We ran HSE06@PBE on BiLi2NbO6 in #148 (biaxially strained by -3% in the (11-20) plane, cell otherwise fixed) and found that its calculated Eg^dir is 3.666 eV. When STeZn2 in #156 (uniaxial strain ∥ [1-100]: -1.5%) is calculated with HSE06@PBE, the calculated Eg^dir is 0.988 eV. We ran PBE+D3(BJ) on Mo2S2SeTe in #156 and found that its calculated Eg^dir is 0.506 eV. We ran PBEsol0 on wurtzite cadmium(II) selenide (uniaxial strain ∥ [0001]: +2%) and found that its calculated Eg^dir is 1.848 eV. In the lab, unstrained CdSe (α, P63mc) shows a band gap of 1.74 eV (298 K). We ran r2SCAN meta-GGA on BaI3K in #62 and found that its calculated Eg^dir is 4.561 eV. When K4PbI6 in Pbam (+3% uniaxial strain along [001]) is calculated with HSE06@PBE, the calculated Eg^dir is 3.784 eV. We ran DFT (PBEsol) on BaO6PbZr2 in #123 and found that its calculated Eg^dir is 3.437 eV. When CO6Si2 in #21 is calculated with HSE06 hybrid DFT, the calculated Eg^dir is 7.952 eV. When GaAlN2 in P3m1 (+1% biaxial strain in the (0001) plane) is calculated with PBE+D3(BJ), the calculated Eg^dir is 2.844 eV. We ran DFT-LDA on cuprite (red copper oxide) (-0.75% equibiaxial strain in (001)) and found that its calculated Eg^dir is 0.566 eV. When unstrained Cu2O (Pn-3m) is measured, the band gap is 2.17 eV (0 K). We ran GW (G₀W₀@PBEsol) on AlBN2 in #156 (-4.5% equibiaxial strain in (0001)) and found that its calculated Eg^dir is 6.357 eV. When anatase-type tin(IV) oxide (-1.2% equibiaxial strain in (001)) is calculated with GW (G₀W₀@PBE), the calculated Eg^dir is 3.602 eV. In the lab, SnO2 (P42/mnm) shows a band gap of 3.7 eV (n-type). We ran r2SCAN meta-GGA on zinc-blende GeSi in #216 and found that its calculated Eg^dir is 2.134 eV. We ran WC on tin(II) oxide (SnO) in #31 and found that its calculated Eg^dir is 2.012 eV. In experiments on SnO (P4/nmm), the smallest direct gap is 2.27 eV. We ran DFT (PBE) on Br7ISr4 in #8 and found that its calculated Eg^dir is 4.040 eV. We ran B3LYP on ScGaAl2N4 in P-42m and found that its calculated Eg^dir is 5.226 eV.